| Crystal | System | Theory | Remark | log₁₀[k∞(100 °C)/(cm³ molec⁻¹ s⁻¹)] | log₁₀[k∞(200 °C)/(cm³ molec⁻¹ s⁻¹)] | log₁₀[k∞(300 °C)/(cm³ molec⁻¹ s⁻¹)] | log₁₀[k∞(400 °C)/(cm³ molec⁻¹ s⁻¹)] |
|---|---|---|---|---|---|---|---|
| the gas-phase oxidative addition Ru(Me-amd)2(CO) + Si2H6 → Ru(Me-amd)2(SiH3)2(CO) | Me-amd: N,N'-dimethylacetamidinate | transition-state theory with Eckart tunneling on ωB97M-V//ωB97X-D3(BJ) | this method missed its lab check on rates; overstated, as the saddle lies below the reactants; may be far slower at low pressure | -12.9 | -13.4 | -13.7 | -13.9 |
| TaCl5 + CH3C(O)OH → Ta(CH3C(O)O)Cl4 + HCl (protonolysis, gas phase) | - | transition-state theory with Eckart tunneling on ωB97M-V//ωB97X-D3(BJ) | this method missed its lab check on rates; part of the path wasn't followed, so the barrier may be higher; overstated, as the saddle lies below the reactants | -12.8 | -13.0 | -13.1 | -13.1 |
| gas-phase reaction Ru(acac)2(CO) + SiH3NHSiH3 → RuH(N(SiH3)2)(acac)2(CO) | second reactant: a molecular model of an imide bridge; surface modeled: silicon nitride; acac: acetylacetonate | transition-state theory with Eckart tunneling on PBE0-D3(BJ)//ωB97X-D3(BJ) | not checked against measurements | -32.6 | -29.1 | -26.8 | -25.2 |
| the gas-phase protolysis MoClF5 + HCl → MoCl2F4 + HF | - | transition-state theory with Eckart tunneling on PBE0-D3(BJ)//ωB97X-D3(BJ) | the same calculation in ωB97M-V missed its lab check on rates | -25.7 | -23.1 | -21.3 | -20.1 |